Crystal, Space group, Functional, Elastic constant (C11) [GPa], Elastic constant (C12) [GPa], Elastic constant (C13) [GPa], Elastic constant (C33) [GPa], Elastic constant (C44) [GPa], Elastic constant (C14) [GPa]
CrMoF6, R-3, r2SCAN+U, 63.7, -6.7, 31.6, 88.0, 56.6, -28.1